DFT results

Q: What does PBEsol ΔSCF on r²SCAN+rVV10 geometries give for a surface Zr atom (bonded to 6 O and H; 0.8 Å below the adsorbate-free surface's top heavy atom; one of 2 alike) beside reacted trisilylamine (split into SiH3 (on O) and H6NSi2 (on Zr)) on clean m-ZrO2(-111) (coverage 0.75 per nm²) (remark: its lab check passed, but had no case like this; its calibration, in a metal, may not carry over; other products may be lower; less sure for a transition metal in a compound)?
A: The Zr 3d5/2 BE (vs. E_vac of the adsorbate-free surface, one-point calibration to experiment) is 186.28 eV.